Simulation summary

SnGeSiN₄(010) surface (P2₁/m), t_film = 6.3 Å
functional: r²SCAN+D3(BJ)
ionization energy: 6.12 eV

WMoTe4 (Cm), sheet, 1 layer
functional: rev-vdW-DF2
ionization energy: 5.00 eV